First-principles data

We ran r²SCAN on Ca1 Cd1 H1 P1 (space group P63mc, hexagonal) and found that its heat of formation is -0.70 eV/atom.